Simulation summary

cubic Pt (Fm-3m), F_i, ground-state configuration, F adjacent to 4 Pt, F2 gas as the F reservoir / r²SCAN (remark: not checked against measurements; run without spin, though r2SCAN would give the crystal moments) / solution energy E_sol excluding zero-point energy 2.29 eV / solution energy E_sol including zero-point energy 2.32 eV